Calculated properties

| Compound | Symmetry | Case | Method | Remark | Isotropic ¹⁷⁷Hf hyperfine coupling a [MHz] | Axial ¹⁷⁷Hf hyperfine coupling b (A∥ = a + 2b) [MHz] |
|---|---|---|---|---|---|---|
| polar orthorhombic HfO2 | Pca2_1 | complex formed by an Y atom occupying a Hf lattice site and a Zr atom occupying a Hf lattice site, charge 0, spin 1/2, about C1 symmetry, nucleus: Hf with 7 O at 2.03 to 2.25 Å, 2.25 Å from the atom with the most spin | r²SCAN on HSE06 geometries | the electron may be partly the host's own; the isotropic part lacks core polarization | -9.36 | 0.32 |